Compound; Space group; Method; Volume [Å³/atom]
Fr2PbCl4; I4/mmm; r²SCAN+SOC; 40.5
NiCu3; C2/m; PET-OMat-S (machine-learned potential); 11.5